DFT results

amorphous ternary oxide containing indium and zinc in a mole ratio of 5 to 1, In atom (neighbours O at 2.05, 2.12, 2.15, 2.15, 2.25 and 2.28 Å; nearest metal Zn at 3.18 Å), quenched, defect-free, sample ID 6 by r2SCAN (remark: not checked against measurements; a learned potential made the glass) -> In 1s BE shift (initial state only) vs. mean In BE of the defect-free film -0.36 eV
amorphous ternary oxide containing indium and gallium in a mole ratio of 2 to 1, In atom (bonded to 6 O; 3.40 Å from the defect) at an O vacancy holding one H (charge -1; as H on metal; the missing O was bonded to 2 In and 1 Ga; nearest metals In at 1.9 Å, In at 2.0 Å, Ga at 2.8 Å, In at 3.4 Å and In at 3.4 Å) by r2SCAN (remark: not checked against measurements; a learned potential made the glass; it may ionize in a larger cell; metals trap two of the electrons, and in HSE06 such forms are almost never as stable as charge +1; includes a lasting rearrangement of the glass; without the cell's charged background, about 0.2 eV higher per unit of positive charge; with the core hole its sign may differ) -> In 1s BE shift (initial state only) vs. mean In BE of the defect-free film -0.24 eV, In 1s BE shift (initial state only, same atom, defective minus pristine) -0.04 eV
amorphous ternary oxide containing indium and zinc in a mole ratio of 2 to 1, In atom (bonded to 5 O; 2.64 Å from the defect) at interstitial H (charge -1; as a hydroxyl; nearest metals Zn at 2.2 Å, In at 2.3 Å, In at 2.4 Å, In at 2.6 Å and Zn at 2.7 Å) by r2SCAN (remark: not checked against measurements; a learned potential made the glass; it may ionize in a larger cell; metals trap two of the electrons, and in HSE06 such forms are almost never as stable as charge +1; includes a lasting rearrangement of the glass; without the cell's charged background, about 0.2 eV higher per unit of positive charge; with the core hole its sign may differ) -> In 1s BE shift (initial state only) vs. mean In BE of the defect-free film 0.10 eV, In 1s BE shift (initial state only, same atom, defective minus pristine) -0.05 eV